First-principles data

According to DFT (PBEsol), diffusion of the pair of substitutional Al and a vacancy on Ti sites along the Σ13 (510)[001] symmetric tilt grain boundary in rock-salt TiN (remark: not checked against measurements) has a point-defect segregation energy from bulk TiN (negative if exothermic) of -0.51 eV.